According to r2SCAN+rVV10, a shorted capacitor of wurtzite Al0.75Y0.25N (0001) between N-ended HfN(111) electrodes (8 cation planes thick, ordered alloy with zigzag chains of the rarer cation, rock-salt HfN strained to fit the film, abrupt single-domain model) (remark: not checked against measurements) has a mean out-of-plane polar cation-anion offset in the bulk of 0.57 Å.